First-principles data

Crystal; Symmetry; Case; Theory; Remark; Result
InAl₇N₈; Cm, #8; Cᵢ center, ordered phase of the alloy; G0W0@r2SCAN + r2SCAN relaxation energies; "a lower state may be missing; the host's gap may be too narrow; not converged with the cell's size; not checked against measurements"; "(+2/+1) level relative to the valence band maximum 2.16 eV; (-1/-2) level relative to the valence band maximum 4.30 eV"
an adatom of W on free-standing monolayer 2H-WTe2; -; -; r2SCAN+rVV10; "the same atoms are lower as another defect; such values missed their lab check"; "(+1/0) level relative to the valence band maximum 0.17 eV; (+1/0) level's depth below the conduction band minimum 1.00 eV; (+1/0) transition level referenced to vacuum -4.71 eV"
beta-Si₃N₄; -; Ce(Si) center; HSE06; "less sure for a partly filled d or f shell; the carriers may be the host's own; a charge may not be stable; the host's gap may be too narrow; not checked against measurements"; "(+1/0) level relative to the valence band maximum 0.13 eV; (+1/0) level's depth below the conduction band minimum 5.64 eV"
4H-SiC; P63mc; H on C's site, on the 2a site with 4 Si neighbours at a mean 1.89 Å; G0W0@r2SCAN + r2SCAN relaxation energies; "an unsure finite-size correction; the host's gap may be too narrow; not converged with the cell's size; not checked against measurements"; (+3/+1) level relative to the valence band maximum 0.92 eV